Calculated properties

r2SCAN meta-GGA run on NiSbAs in Cc finished: density = 6.92 g/cm^3, energy above the lowest-energy combination of other phases = 142 meV atom⁻¹, E_coh per atom = 3.45 eV/atom
r2SCAN+rVV10 run on CoMnO₃(OH) in Pc finished: site magnetic moment (max.) = 2.35 Bohr magnetons, spontaneous magnetization = 0.00 T, energy of the lowest non-ferromagnetic order relative to the ferromagnetic state = -48 meV per magnetic atom
DFT (PBEsol) run on Fe4GaAl3 in Im-3m finished: enthalpy of formation = -0.28 eV/atom
r2SCAN+D4 run on La₂I₂Br in C2/m finished: compression modulus = 18 GPa
r2SCAN meta-GGA run on YNiHfN₃ in C2/m finished: density = 8.95 g/cm^3, energy above the lowest-energy combination of other phases = 20 meV atom⁻¹, N(EF) = 0.02 per eV per atom
r2SCAN meta-GGA run on Ti5Os7Sb3 in R3m finished: computed bandgap = 0.00 eV
r2SCAN meta-GGA run on Sr2AlS3 in P2/c finished: density = 3.08 g/cm^3, energy above the lowest-energy combination of other phases = 122 meV atom⁻¹, E_coh per atom = 4.58 eV/atom
r2SCAN+rVV10 run on Ti₂Ni₄P₃ in P-3m1 finished: cell volume per atom = 12.4 Å³ per atom
r2SCAN+rVV10 run on FeGa₂S₅ in Pnnm finished: enthalpy of formation = -0.58 eV/atom
r2SCAN meta-GGA run on NiZrWN₄ in Imma finished: density = 7.87 g/cm^3, E_coh per atom = 6.06 eV/atom
r2SCAN meta-GGA run on Hf₅C₂ in R-3m finished: density = 12.73 g/cm^3, energy above the lowest-energy combination of other phases = 30 meV atom⁻¹, E_coh per atom = 7.35 eV/atom, N(EF) = 0.46 per eV per atom
r2SCAN meta-GGA run on BaSr5As3 in Fmmm finished: enthalpy of formation = -1.05 eV/atom
r2SCAN meta-GGA run on Hf₆V₂Ge in P1 finished: enthalpy of formation = -0.18 eV/atom
r2SCAN meta-GGA run on CoGaB in C2/c finished: magnetic moment per atom = 0.00 μB per atom
r2SCAN+U run on Cu3PdO4 in Pmmm finished: compression modulus = 168 GPa
r2SCAN meta-GGA run on Ba2NiO4 in I4/mmm finished: G-modulus = 48 GPa, Young's modulus E = 123 GPa